Q: What does vdW-DF2 give for a V_N^0 center (site 8 of 8) in In6GaAlN8 (indium gallium aluminum nitride) (space group Pm) (32-atom supercell, elemental reference states) (remark: doubtful: it includes the strain energy of another functional's geometry)?
A: The formation energy is 0.89 eV.

Q: What does HSE06 hybrid DFT give for a V_Ca^0 center (9-fold site) in Ca3Pt2Ge3 (calcium platinum germanide) (space group P2_1/m) (32-atom supercell, elemental reference states) (remark: doubtful: it includes the strain energy of another functional's geometry)?
A: The formation energy is 2.80 eV.

Q: What does HSE06 hybrid DFT give for a La_Sr^0 center (site 2 of 2) in NaSr2LaS4 (sodium strontium lanthanum sulfide) (space group P2/m) (32-atom supercell, elemental reference states) (remark: doubtful: it includes the strain energy of another functional's geometry)?
A: The formation energy is -0.15 eV.

Q: What does rev-vdW-DF2 give for a V_Rh^0 center in RhPd3Ge4 (rhodium palladium germanide) (space group Pm) (32-atom supercell, elemental reference states) (remark: doubtful: it includes the strain energy of another functional's geometry)?
A: The formation energy is 1.33 eV.